Calculated properties

amorphous InGaZnO4 of low density (5.53 g/cm³), In atom (with a share of the trapped electrons; neighbours O at 2.22, 2.28, 2.34, 2.40 and 2.43 Å; nearest metal In at 3.03 Å; 2.95 Å from the defect) at interstitial H (charge -1; as a hydroxyl; nearest metals In at 2.6 Å, In at 2.7 Å, In at 2.9 Å, Ga at 3.1 Å and In at 3.3 Å) by LAK ΔSCF on r2SCAN geometries (remark: not checked against measurements; a learned potential made the glass; metals trap two of the electrons, and in HSE06 such forms are almost never as stable as charge +1; without the cell's charged background, about 0.2 eV higher per unit of positive charge) -> In 3d core-level shift (CLS) from the mean In binding energy in the pristine film -0.37 eV